compound & space group & theory & Debye temperature (elastic) [K] \\
\hline
monoclinic HfSnSi2CGe3 & No. 8 & PBEsol & 305.2 \\
rhombohedral In2C3N6 & No. 155 & PBEsol & 378.8 \\
SrAg2S2 & I41/amd & PBEsol & 212.0 \\
orthorhombic NaAlH4 & No. 63 & GAM & 354.1 \\
Sr2CdS3 & Immm & PBEsol & 285.6 \\
orthorhombic ZrPd5 & No. 65 & PBEsol & 350.3 \\
Zn5S4Se & I-4 & PBEsol & 336.3 \\
monoclinic LuTaS4 & No. 15 & PBEsol & 294.3 \\
orthorhombic IrPtGeSi & No. 26 & PBEsol & 348.5 \\
hexagonal KLiSe & No. 187 & PBEsol & 272.2 \\
In3AsS2 & Immm & HSE06 & 273.3 \\
ZrRh2Pd & P4/mmm & PBEsol & 426.0 \\
Cs2NaRhCl6 & P-3m1 & PBEsol & 144.9 \\
triclinic CsTaOBrF3 & No. 1 & r2SCAN+D3(BJ) & 138.3 \\
tetragonal Ag2GaScS4 & No. 82 & PBEsol & 210.2 \\
rhombohedral ordered Si0.5Ge0.3Sn0.2 & No. 160 & PBEsol & 357.6 \\